Q: What does DFT (LDA) give for the (10-10) surface of Ti6Pb2O (P-3m1) (10.3 Å film)?
A: The average DOS within approximately ±0.2 eV of the Fermi level is 1.196 states/eV per atom.

Q: What does DFT (r2SCAN) give for the (111) surface of Fr2WBr6 (Fm-3m) (6.2 Å film)?
A: The average DOS within approximately ±0.2 eV of the Fermi level is 1.558 states/eV per atom.

Task: estimate the DFT (r2SCAN) result for La2BiTe (#141).
Answer: average DOS within approximately ±0.2 eV of the Fermi level 0.495 states/eV per atom

Q: What does vdW-DF2 give for CoAg2Al2 (#107)?
A: The average DOS within approximately ±0.2 eV of the Fermi level is 0.468 states/eV per atom, the electron spin polarization in an energy window around E_F is 1.44 % and the maximum atom-resolved spin moment is 0.494 Bohr magnetons.

Q: What does r2SCAN+SOC give for the (100) surface of Pd5In2Ge (Pbam) (14.0 Å film)?
A: The average DOS within approximately ±0.2 eV of the Fermi level is 0.363 states/eV per atom.

Q: What does r2SCAN+SOC give for the Sc4Rh3Cu (110) surface (#123) (film thickness 4.5 Å)?
A: The average DOS within approximately ±0.2 eV of the Fermi level is 0.509 states/eV per atom.

Q: What does DFT (PBEsol) give for the Sc4AgZn (110) surface (#123) (film thickness 4.6 Å)?
A: The average DOS within approximately ±0.2 eV of the Fermi level is 1.276 states/eV per atom.

Task: estimate the MS-B86bl result for Cu2Al3 (#164).
Answer: average DOS within approximately ±0.2 eV of the Fermi level 0.243 states/eV per atom

Task: estimate the hybrid DFT (HSE06) result for the (11-20) surface of Sc4PtAu2Zn (R-3m) (4.7 Å film).
Answer: average DOS within approximately ±0.2 eV of the Fermi level 0.572 states/eV per atom

Task: estimate the r2SCAN-L result for the Rh3Cu (11-20) surface (#187) (film thickness 8.0 Å).
Answer: average DOS within approximately ±0.2 eV of the Fermi level 1.435 states/eV per atom

Q: What does DFT (r2SCAN) give for the Mg2AuAg (110) surface (#225) (film thickness 9.2 Å)?
A: The average DOS within approximately ±0.2 eV of the Fermi level is 0.348 states/eV per atom.

Task: estimate the r2SCAN+rVV10 result for the Rh4Co (11-20) surface (#166) (film thickness 5.3 Å).
Answer: average DOS within approximately ±0.2 eV of the Fermi level 1.150 states/eV per atom, electron spin polarization in an energy window around E_F -10.71 % and maximum atom-resolved spin moment 2.258 Bohr magnetons